At the B2GP-PLYP-D3(BJ)//ωB97X-D3(BJ) level, the gas-phase dissociative ionization e⁻ + BMe(NH2)2 → B(NH2)2⁺ + CH3 + 2 e⁻ (remark: not checked against measurements) shows a 0 K thermochemical threshold energy of 10.16 eV.
According to ωB97M-V//ωB97X-D3(BJ), the gas-phase ion-pair formation e⁻ + AuMe(CO) → Au(CO)⁺ + CH3⁻ + e⁻ (remark: not checked against measurements) has a 0 K thermochemical threshold energy of 10.77 eV.
At the r2SCAN-D4//ωB97X-D3(BJ) level, the gas-phase dissociative electron attachment e⁻ + Rh(thd)(CO) → Rh(thd)⁻ + CO (thd: 2,2,6,6-tetramethyl-3,5-heptanedionato) (remark: not checked against measurements; a ground state's spin is unsure) shows a 0 K thermochemical threshold energy of 1.88 eV.
At the ωB97M-V//ωB97X-D3(BJ) level, the gas-phase dissociative ionization e⁻ + GaMeI → GaMe + I⁺ + 2 e⁻ (remark: not checked against measurements) shows a 0 K thermochemical threshold energy of 11.91 eV.
According to B2GP-PLYP-D3(BJ)//ωB97X-D3(BJ), the gas-phase DI channel e⁻ + WO2I2 → 2e⁻ + WO2I⁺ + I (remark: not checked against measurements) has a 0 K thermochemical threshold energy of 12.36 eV.
At the B2GP-PLYP-D3(BJ)//ωB97X-D3(BJ) level, the gas-phase ion-pair formation e⁻ + AlMe2(nBu) → AlMe2⁻ + nBu⁺ (rearranged) + e⁻ (remark: not checked against measurements) shows a 0 K thermochemical threshold energy of 9.52 eV.
According to PBE0-D3(BJ)//ωB97X-D3(BJ), the gas-phase ion-pair formation e⁻ + Hf(NMe2)(OH) → Hf(NMe2)⁺ + OH⁻ + e⁻ (remark: not checked against measurements) has a 0 K thermochemical threshold energy of 9.80 eV.
At the ωB97M-V//ωB97X-D3(BJ) level, the gas-phase DEA channel Rh(CO)2(NO) + e⁻ → Rh(CO)2⁻ + NO (remark: not checked against measurements) shows a 0 K thermochemical threshold energy of -0.23 eV.
At the B2GP-PLYP-D3(BJ)//ωB97X-D3(BJ) level, the gas-phase ion-pair formation e⁻ + SeH(NEtMe) → SeH⁻ + NEtMe⁺ (rearranged) + e⁻ (remark: not checked against measurements) shows a 0 K thermochemical threshold energy of 5.09 eV.
According to B2GP-PLYP-D3(BJ)//ωB97X-D3(BJ), gas-phase negative ion formation via e⁻ + GeCl3(OH) → GeCl2(OH)⁻ + Cl (remark: not checked against measurements) has a 0 K thermochemical threshold energy of 0.36 eV.
According to r2SCAN-D4//ωB97X-D3(BJ), the gas-phase dissociative ionization e⁻ + Al(OMe)2 → Al(OMe)⁺ + OCH3 + 2 e⁻ (remark: not checked against measurements) has a 0 K thermochemical threshold energy of 11.29 eV.
According to r2SCAN-D4//ωB97X-D3(BJ), dissociative electron ionisation of an isolated SbHBr2 molecule giving neutral SbHBr, Br⁺ and 2 outgoing electrons (remark: not checked against measurements) has a 0 K thermochemical threshold energy of 14.57 eV.
According to ωB97M-V//ωB97X-D3(BJ), the gas-phase dissociative ionization e⁻ + Cu(acac)2 → Cu(acac)⁺ + acac + 2 e⁻ (acac: acetylacetonato) (remark: not checked against measurements) has a 0 K thermochemical threshold energy of 10.76 eV.
At the B2GP-PLYP-D3(BJ)//ωB97X-D3(BJ) level, the gas-phase dissociative ionization e⁻ + SiMe3(NH2) → SiMe2(NH2) + CH3⁺ + 2 e⁻ (remark: not checked against measurements) shows a 0 K thermochemical threshold energy of 13.57 eV.
At the ωB97M-V//ωB97X-D3(BJ) level, the gas-phase dissociative ionization e⁻ + MoCl2(OEt) → MoCl(OEt) + Cl⁺ + 2 e⁻ (remark: not checked against measurements) shows a 0 K thermochemical threshold energy of 17.23 eV.
At the ωB97M-V//ωB97X-D3(BJ) level, dissociative electron ionisation of an isolated SnH3Cl molecule giving neutral SnH3, Cl⁺ and 2 outgoing electrons (remark: not checked against measurements) shows a 0 K thermochemical threshold energy of 16.94 eV.
At the ωB97M-V//ωB97X-D3(BJ) level, the gas-phase dissociative electron attachment e⁻ + BCl(OH)2 → BCl(OH)⁻ (as loosely held pieces) + OH (remark: not checked against measurements) shows a 0 K thermochemical threshold energy of 4.26 eV.
According to r2SCAN-D4//ωB97X-D3(BJ), the electron-induced dipolar dissociation of gaseous GeCl(NH2)3 into GeCl(NH2)2⁺ and NH2⁻ (remark: not checked against measurements) has a 0 K thermochemical threshold energy of 9.84 eV.
At the B2GP-PLYP-D3(BJ)//ωB97X-D3(BJ) level, the gas-phase dissociative ionization e⁻ + TiF3Cl → TiF2Cl + F⁺ + 2 e⁻ (remark: not checked against measurements) shows a 0 K thermochemical threshold energy of 22.98 eV.
According to PBE0-D3(BJ)//ωB97X-D3(BJ), the gas-phase dissociative electron attachment e⁻ + iPrCp → C8H10 (SMILES CC(C)C1=CC=C[C]1) + H⁻ (parent molecule: isopropylcyclopentadienyl radical) (remark: not checked against measurements) has a 0 K thermochemical threshold energy of 4.15 eV.
According to r2SCAN-D4//ωB97X-D3(BJ), the gas-phase DI channel e⁻ + TaF2 → 2e⁻ + TaF⁺ + F (remark: not checked against measurements; a ground state's spin is unsure) has a 0 K thermochemical threshold energy of 14.29 eV.
According to PBE0-D3(BJ)//ωB97X-D3(BJ), the gas-phase ion-pair formation e⁻ + WF5(OiPr) → WF4(OiPr)⁺ + F⁻ + e⁻ (remark: not checked against measurements) has a 0 K thermochemical threshold energy of 9.20 eV.
At the r2SCAN-D4//ωB97X-D3(BJ) level, the gas-phase ion-pair formation e⁻ + ZnEt(nPr) → Zn(nPr)⁺ + C2H5⁻ + e⁻ (remark: not checked against measurements) shows a 0 K thermochemical threshold energy of 9.95 eV.
According to B2GP-PLYP-D3(BJ)//ωB97X-D3(BJ), gas-phase negative ion formation via e⁻ + Hf(SiCl3)Cl3 → Hf(SiCl3)Cl2⁻ + Cl (remark: not checked against measurements) has a 0 K thermochemical threshold energy of 3.47 eV.